- O3 adsorbed on α-cristobalite SiO2(101) with 4.9 NH2 per nm², coverage 0.61 per nm², intact: rev-vdW-DF2//r2SCAN+rVV10 (remark: not checked against measurements; the surface is metastable, as it has a lower form; at best metastable, as a reacted form is lower in r2SCAN+rVV10) binding energy to the surface (negative if bound) -0.37 eV
- trisilylamine adsorbed on Ge(100)-(2×1), with one OH and one H on each dimer, and every OH on the same side of the row, coverage 0.78 per nm², intact: r2SCAN+rVV10 (remark: not checked against measurements; at best metastable, as a reacted form is lower in r2SCAN+rVV10) binding energy to the surface (negative if bound) -0.62 eV
- CH₃ adsorbed at 7.3 I nm⁻² precoverage on the Al-terminated γ-TiAl(110) surface, in-plane cell area 1.37 nm²: RPBE//rev-vdW-DF2 (remark: the same calculation in rev-vdW-DF2 missed its lab check on clean surfaces; the surface itself rearranges; the layer rearranges into a lower form than its reference; the layer has a lower arrangement that the search missed; the search may have missed a lower arrangement of the layer; may include a further rebuilding of the surface) ΔE_ads (negative for stable adsorption) -0.52 eV
- Ru(EtCp)2 adsorbed on Al/Ru-terminated RuAl(110): optB88-vdW//rev-vdW-DF2 (remark: the same calculation in rev-vdW-DF2 missed its lab check) ΔE_ads (negative for stable adsorption) -1.35 eV, formation energy relative to Ru(s), CH₄(g) and H₂(g) 12.76 eV
- CH₃ on the Si-terminated (111) surface of CoSi₂ precovered with 9.9 Cl/nm², in-plane cell area 1.12 nm²: rev-vdW-DF2 (remark: this method missed its lab check on clean surfaces; the surface itself rearranges; the layer rearranges into a higher form than its reference, and a lower one may exist; an adsorbed state may be short-lived; the layer has a lower arrangement that the search missed; may include a further rebuilding of the surface) ΔE_ads (negative for stable adsorption) -1.49 eV, coverage-induced change in adsorption energy from the clean surface (positive if weaker) 0.86 eV
- Al(N(CH3)2)3 adsorbed on Al/Ni-terminated NiAl(110) precovered with 12.2 Al per nm², in-plane cell area 1.64 nm²: r2SCAN+rVV10//rev-vdW-DF2 (remark: the same calculation in rev-vdW-DF2 missed its lab check on clean surfaces) ΔE_ads (negative for stable adsorption) -2.70 eV, coverage-induced change in adsorption energy from the clean surface (positive if weaker) 0.06 eV
- NiCp(NO) adsorbed on Ni-terminated δ-Ni2Si(100) (axes b < a < c) precovered with 7.6 H per nm², in-plane cell area 1.05 nm²: r2SCAN+rVV10//rev-vdW-DF2 (remark: the same calculation in rev-vdW-DF2 missed its lab check on clean surfaces; the layer rearranges into a higher form than its reference, and a lower one may exist) ΔE_ads (negative for stable adsorption) -2.69 eV
- MoO₂Br₂ adsorbed on CO-precovered Mo(321) with 7.2 CO per nm², in-plane cell area 1.11 nm²: RPBE//rev-vdW-DF2 (remark: the same calculation in rev-vdW-DF2 missed its lab check on clean surfaces; the layer rearranges into a higher form than its reference, and a lower one may exist; it may split as it lands) ΔE_ads (negative for stable adsorption) -2.45 eV
- HCOOH(ads) on Ru(0001) with an initial acetylacetonate coverage of 2.5 per nm², 1.59 nm² cell, acac: acetylacetonate: r2SCAN+rVV10//rev-vdW-DF2 (remark: the same calculation in rev-vdW-DF2 missed its lab check on clean surfaces) ΔE_ads (negative for stable adsorption) -0.87 eV
- NO adsorbed on Si(100)-(2×1), with one NH2 and one H on each dimer, and every NH2 on the same side of the row, coverage 0.85 per nm², intact: r2SCAN+rVV10 (remark: not checked against measurements; at best metastable, as a reacted form is lower in r2SCAN+rVV10) binding energy to the surface (negative if bound) -0.22 eV
- Hf(NMe2)4 adsorbed on 4H-SiC(000-1), with one H on each top C atom, coverage 1.02 per nm², intact: ωB97M-V//r2SCAN+rVV10 (remark: not checked against measurements) binding energy to the surface (negative if bound) -0.88 eV
- SiH2(NEt2)2 adsorbed on bare rutile SnO2(110), 0.58 intact molecules per nm²: rev-vdW-DF2//r2SCAN+rVV10 (remark: not checked against measurements; depends on the slab's thickness; at best metastable, as a reacted form is lower in r2SCAN+rVV10) binding energy to the surface (negative if bound) -1.64 eV
- Rh(acac)3* on Rh(111) with 15.9 Zn* per nm², 1.57 nm² cell, acac: acetylacetonate: rev-vdW-DF2 (remark: this method missed its lab check on clean surfaces) ΔE_ads (negative for stable adsorption) -0.50 eV
- Cl-precovered Ir(111) (7.8 Cl per nm²) with adsorbed N₂H₄, in-plane cell area 1.03 nm²: optB88-vdW//rev-vdW-DF2 (remark: the same calculation in rev-vdW-DF2 missed its lab check on clean surfaces; the layer rearranges into a higher form than its reference, and a lower one may exist; the search may have missed a lower arrangement of the layer) ΔE_ads (negative for stable adsorption) -2.22 eV, coverage-induced change in adsorption energy from the clean surface (positive if weaker) -0.57 eV
- GaMe3 adsorbed on GaAs(100)-(2×2), ending in As dimers with one H each, coverage 0.78 per nm², intact: RPBE-D3//r2SCAN+rVV10 (remark: not checked against measurements) binding energy to the surface (negative if bound) -0.70 eV
- C5H5N/bare ZrN(100), 0.73 intact molecules per nm²: rev-vdW-DF2 (remark: the same calculation in r2SCAN+rVV10 missed its lab check) binding energy to the surface (negative if bound) -1.83 eV
- CH₃ adsorbed on (112)-oriented, Si-terminated tetragonal MoSi₂ after prior adsorption of 12.1 O atoms/nm², in-plane cell area 1.24 nm²: optB88-vdW//rev-vdW-DF2 (remark: the same calculation in rev-vdW-DF2 missed its lab check on clean surfaces; the surface itself rearranges; the layer rearranges into a higher form than its reference, and a lower one may exist; the layer has a lower arrangement that the search missed; may include a further rebuilding of the surface) ΔE_ads (negative for stable adsorption) -3.29 eV, coverage-induced change in adsorption energy from the clean surface (positive if weaker) -0.47 eV
- CH₂CHCHCH₂(ads) on Ni₂Al₃(101̄1) with Al termination: RPBE//rev-vdW-DF2 (remark: the same calculation in rev-vdW-DF2 missed its lab check) ΔE_ads (negative for stable adsorption) -1.70 eV, formation energy (reference species: CH₄(g), H₂(g)) 3.37 eV
- Si₂H₆ on a free-standing WSe₂ monolayer, 0.66 intact molecules per nm²: rev-vdW-DF2//r2SCAN+rVV10 (remark: not checked against measurements) binding energy to the surface (negative if bound) -0.28 eV
- Si₃H₈(ads) on TaSi₂(101̄2) (Si-term., 7.9 CH₃O/nm² preadsorbed), in-plane cell area 1.53 nm²: rev-vdW-DF2 (remark: this method missed its lab check on clean surfaces; the surface itself rearranges; the layer rearranges into a lower form than its reference; an adsorbed state may be short-lived; it may split as it lands; the layer has a lower arrangement that the search missed; the search may have missed a lower arrangement of the layer; may include a further rebuilding of the surface) ΔE_ads (negative for stable adsorption) -0.38 eV
- NH₂ on GaN(0001) with 0.75 Cl per top Ga atom, 0.95 intact molecules per nm²: r2SCAN+rVV10 (remark: not checked against measurements; distant slab atoms move, so it may depend on the cell's size; the slab has an unscreened polarization field) binding energy to the surface (negative if bound) -1.61 eV
- WOF₃ adsorbed on (112)-oriented, Si-terminated tetragonal WSi₂ after prior adsorption of 12.1 O atoms/nm², in-plane cell area 1.24 nm²: RPBE//rev-vdW-DF2 (remark: the same calculation in rev-vdW-DF2 missed its lab check on clean surfaces; the surface itself rearranges; the layer rearranges into a higher form than its reference, and a lower one may exist; may include a further rebuilding of the surface) ΔE_ads (negative for stable adsorption) -0.26 eV
- atomic N adsorbed on β-Si3N4(0001) with 6.0 Cl and 6.0 NH per nm², coverage 0.67 per nm²: ωB97M-V//r2SCAN+rVV10 (remark: not checked against measurements; at best metastable, as a reacted form is lower in r2SCAN+rVV10; a bond of the surface opens) binding energy to the surface (negative if bound) -0.95 eV, E(adsorbate/surface) − E(surface) − ½E(N₂) 4.06 eV
- CH3 adsorbed on Si-terminated IrSi(011) (axes b < a < c) precovered with 2.5 CH2CHCH2 per nm², in-plane cell area 1.57 nm²: rev-vdW-DF2 (remark: this method missed its lab check on clean surfaces; the layer rearranges into a higher form than its reference, and a lower one may exist) ΔE_ads (negative for stable adsorption) -2.32 eV, coverage-induced change in adsorption energy from the clean surface (positive if weaker) 0.38 eV
- MgCp2 adsorbed on hydroxylated monoclinic HfO2(001), with 7.6 bridging OH per nm², 0.95 intact molecules per nm²: r2SCAN+rVV10 (remark: not checked against measurements; partly dissociated, with a bond stretched by over 18%) binding energy to the surface (negative if bound) -1.25 eV
- Al(hfac)Cl2 adsorbed on Al/Cu-terminated θ-CuAl2(101), hfac: hexafluoroacetylacetonate: r2SCAN+rVV10//rev-vdW-DF2 (remark: the same calculation in rev-vdW-DF2 missed its lab check; the surface itself rearranges) ΔE_ads (negative for stable adsorption) -1.74 eV, energy of formation with respect to Al(s), HCl(g), H₂O(g), CH₄(g), HF(g) and H₂(g) 4.63 eV
- 2,2,6,6-tetramethyl-3,5-heptanedione (enol) adsorbed on hydroxylated anatase TiO2(001), with 4.7 terminal OH per nm², 0.39 intact molecules per nm²: rev-vdW-DF2//r2SCAN+rVV10 (remark: not checked against measurements; the real surface's reconstruction is left out) binding energy to the surface (negative if bound) -0.94 eV
- Cu(100) with adsorbed N₂O and no other surface species or termination layer, 0.99 intact molecules per nm²: r2SCAN+rVV10 (remark: this method missed its lab check; at best metastable, as a reacted form is lower in r2SCAN+rVV10) binding energy to the surface (negative if bound) -0.52 eV
- ClF3 adsorbed on fluorinated bixbyite Y2O3(111), with 3.1 bridging F per nm², coverage 0.52 per nm², intact: HSE06-D3//r2SCAN+rVV10 (remark: not checked against measurements; at best metastable, as a reacted form is lower in r2SCAN+rVV10) binding energy to the surface (negative if bound) -1.82 eV
- TDMAH/NiO(100) (clean surface), 0.73 intact molecules per nm²: r2SCAN+rVV10 (remark: not checked against measurements; no Hubbard U) binding energy to the surface (negative if bound) -3.35 eV
- CoCp(CO)2 adsorbed on bare Al(111), coverage 0.91 per nm², intact: r2SCAN+rVV10 (remark: this method missed its lab check; partly dissociated, with a bond stretched by over 18%) binding energy to the surface (negative if bound) -1.32 eV
- AlI₃_ad on the CoAl(110) facet terminated by both Al and Co and already bearing CH₂CHCH₂ at a surface density of 3.3 nm⁻², in-plane cell area 0.91 nm²: optB88-vdW//rev-vdW-DF2 (remark: the same calculation in rev-vdW-DF2 missed its lab check on clean surfaces) ΔE_ads (negative for stable adsorption) -1.92 eV